With r2SCAN, we obtain for a Cl interstitial defect (Cl_i) in orthorhombic zirconium digermanide [Cmcm] a lattice volume expansion due to a single chlorine interstitial of 35.8 Å³ and a Cl-induced change in net cell magnetic moment (one atom added) of 0.00 μ_B.
Calculations on a Cl interstitial defect (Cl_i) in cubic Hf3Zn3N [Fd-3m] with r2SCAN yield a lattice volume expansion due to a single chlorine interstitial of 12.9 Å³ and a Cl-induced change in net cell magnetic moment (one atom added) of 0.00 μ_B.
Calculations on a Cl interstitial defect (Cl_i) in tetragonal HfTa2N [P4/nmm] with r2SCAN (remark: with one N atom pushed out of its site) yield a lattice volume expansion due to a single chlorine interstitial of 12.7 Å³.
Calculations on a Cl interstitial defect (Cl_i) in hexagonal Pt2Te [P63/mmc] with r2SCAN yield a lattice volume expansion due to a single chlorine interstitial of 29.6 Å³ and a Cl-induced change in net cell magnetic moment (one atom added) of 0.00 μ_B.
Calculations on a Cl interstitial defect (Cl_i) in rhombohedral MgCu5 [R32] with r2SCAN yield a lattice volume expansion due to a single chlorine interstitial of 30.3 Å³ and a Cl-induced change in net cell magnetic moment (one atom added) of 0.00 μ_B.
Calculations on interstitial Cl in Co6Al19 [C2/m] with r2SCAN (remark: with one Al atom pushed out of its site) yield a lattice volume expansion due to a single chlorine interstitial of 11.4 Å³.
Calculations on interstitial Cl in Y4HfN5 [I4/m] with r2SCAN yield a lattice volume expansion due to a single chlorine interstitial of 34.1 Å³ and a Cl-induced change in net cell magnetic moment (one atom added) of 0.00 μ_B.
Calculations on a Cl interstitial defect (Cl_i) in B20 cobalt monosilicide [P213] with r2SCAN yield a lattice volume expansion due to a single chlorine interstitial of 25.8 Å³ and a Cl-induced change in net cell magnetic moment (one atom added) of 0.68 μ_B.
With r2SCAN, we obtain for a Cl interstitial defect (Cl_i) in triclinic Mg2Cd3In6 [P-1] a lattice volume expansion due to a single chlorine interstitial of 56.3 Å³ and a Cl-induced change in net cell magnetic moment (one atom added) of 0.00 μ_B.
With r2SCAN, we obtain for a Cl interstitial defect (Cl_i) in tetragonal CoNiSi4 [P4/mmm] a lattice volume expansion due to a single chlorine interstitial of 24.8 Å³ and a Cl-induced change in net cell magnetic moment (one atom added) of 0.00 μ_B.
With r2SCAN, we obtain for a Cl interstitial defect (Cl_i) in tetragonal Ti4N5 [I4/m] a lattice volume expansion due to a single chlorine interstitial of 14.0 Å³ and a Cl-induced change in net cell magnetic moment (one atom added) of 0.00 μ_B.
With r2SCAN, we obtain for a Cl interstitial defect (Cl_i) in rhombohedral UZrC2 [R-3m] (remark: with one C atom pushed out of its site) a lattice volume expansion due to a single chlorine interstitial of 18.6 Å³.